Computed values

r2SCAN+rVV10 run on NiAgIn3 (P3m1), (11-20) surface, 4.6 Å film (remark: doubtful) finished: density of states within about 0.2 eV of the Fermi level = 0.554 states/eV per atom
PBEsol run on WSiC2 (P3m1) finished: density of states within about 0.2 eV of the Fermi level = 0.386 states/eV per atom
PW91 run on CsCl-type AgLi(110) slab, 8.9 Å film finished: density of states within about 0.2 eV of the Fermi level = 0.308 states/eV per atom
PBEsol run on Ag2NiSn(100) slab (P4/nmm, no. 129), 8.3 Å film finished: density of states within about 0.2 eV of the Fermi level = 0.443 states/eV per atom
r2SCAN+rVV10 run on N6Ti5Zr(010) slab (C2/m, no. 12), 9.2 Å film finished: density of states within about 0.2 eV of the Fermi level = 0.364 states/eV per atom
PBE run on CrGeTe2 (Pnnm, no. 58) finished: density of states within about 0.2 eV of the Fermi level = 0.261 states/eV per atom, spin polarisation near the Fermi level = 97.91 %, largest spin moment on one atom = 3.447 μB
r2SCAN run on B2 CuPd(110) slab, 18.8 Å film (remark: doubtful) finished: density of states within about 0.2 eV of the Fermi level = 0.592 states/eV per atom
PBEsol run on In3PSb2 (P3m1, no. 156) finished: density of states within about 0.2 eV of the Fermi level = 0.056 states/eV per atom, shear modulus (Hill average) = 22.12 GPa, Young's modulus (Hill average) = 57.54 GPa, elastic constant C11 = 80.52 GPa, elastic constant C12 = 33.52 GPa, elastic constant C13 = 28.53 GPa
PBE run on BaO2Zr(11-20) slab (R3m, no. 160), 7.5 Å film finished: density of states within about 0.2 eV of the Fermi level = 0.658 states/eV per atom
optB88-vdW run on ordered W0.5Mo0.5Si2(100) slab (C2/m, no. 12), 15.6 Å film finished: density of states within about 0.2 eV of the Fermi level = 0.273 states/eV per atom
PBEsol run on alpha-B2Mo (P6/mmm, no. 191) finished: density of states within about 0.2 eV of the Fermi level = 0.482 states/eV per atom, mean Fermi velocity = 6.539 10⁵ m/s
PBE run on AgAl2Ti(110) slab (P4/mmm, no. 123), 4.1 Å film finished: density of states within about 0.2 eV of the Fermi level = 0.836 states/eV per atom
r2SCAN run on B4CoMn(110) slab (Pmm2, no. 25), 4.7 Å film finished: density of states within about 0.2 eV of the Fermi level = 0.443 states/eV per atom
PBEsol run on AlCuNi2(110) slab (Pmm2, no. 25), 4.2 Å film finished: density of states within about 0.2 eV of the Fermi level = 0.717 states/eV per atom
r2SCAN run on WC-type MoN(11-20) slab, 7.1 Å film finished: density of states within about 0.2 eV of the Fermi level = 0.581 states/eV per atom
PBEsol run on B4Fe2Mo(001) slab (Immm, no. 71), 12.5 Å film finished: density of states within about 0.2 eV of the Fermi level = 0.507 states/eV per atom, spin polarisation near the Fermi level = -47.14 %, largest spin moment on one atom = 1.511 μB
PBEsol run on LiMgSn(110) slab (F-43m, no. 216), 11.2 Å film finished: density of states within about 0.2 eV of the Fermi level = 0.421 states/eV per atom
LDA run on NiSi2Ti (Pmn21, no. 31) finished: density of states within about 0.2 eV of the Fermi level = 0.341 states/eV per atom
LDA run on NPTi2(11-20) slab (R-3m, no. 166), 4.8 Å film finished: density of states within about 0.2 eV of the Fermi level = 0.531 states/eV per atom
LDA run on full-Heusler Co2SnV(110) slab, 4.2 Å film finished: density of states within about 0.2 eV of the Fermi level = 1.331 states/eV per atom, largest spin moment on one atom = 0.000 μB
AM05 run on HfTiSi4 (Amm2), (010) surface, 7.2 Å film finished: density of states within about 0.2 eV of the Fermi level = 0.641 states/eV per atom
revPBE run on PdSi2Ti(010) slab (Pmc21, no. 26), 9.5 Å film finished: density of states within about 0.2 eV of the Fermi level = 0.542 states/eV per atom
PBEsol run on ordered Ta0.5Nb0.5Al3(010) slab (C2/m, no. 12), 7.7 Å film finished: density of states within about 0.2 eV of the Fermi level = 0.574 states/eV per atom
r2SCAN run on Mn3Sn, (0001) film, about 8 Å thick, with Ni for the outermost Mn finished: density of states within about 0.2 eV of the Fermi level = 0.539 states/eV per atom, spin polarisation near the Fermi level = -2.91 %, largest spin moment on one atom = 3.190 μB
revPBE run on InTl(11-20) slab (R-3m, no. 166), 8.7 Å film finished: density of states within about 0.2 eV of the Fermi level = 0.598 states/eV per atom
r2SCAN run on AsIn3Sb2 (P-3m1, no. 164) finished: density of states within about 0.2 eV of the Fermi level = 0.516 states/eV per atom
RPBE+D3+SOC run on Ag, slab model of the (0001) surface, about 10 Å thick, with In for the outermost Ag (remark: doubtful) finished: density of states within about 0.2 eV of the Fermi level = 0.378 states/eV per atom
LDA+SOC run on LaSe, slab model of the (001) surface, about 9 Å thick, with Lu for the outermost La finished: density of states within about 0.2 eV of the Fermi level = 0.478 states/eV per atom
PBE run on Sc2Al (P63/mmc), (11-20) surface, 4.9 Å film finished: density of states within about 0.2 eV of the Fermi level = 1.918 states/eV per atom
PBEsol run on delta′-NNb (P63/mmc, no. 194) finished: density of states within about 0.2 eV of the Fermi level = 0.199 states/eV per atom, mean Fermi velocity = 4.752 10⁵ m/s
LDA (VWN) run on PdAs2 (I4/mmm), sheet, 1 layer (remark: doubtful) finished: density of states within about 0.2 eV of the Fermi level = 0.211 states/eV per atom
WC run on GeSi2C2Sn (I-4m2), (100) surface, 5.2 Å film (remark: doubtful) finished: density of states within about 0.2 eV of the Fermi level = 0.478 states/eV per atom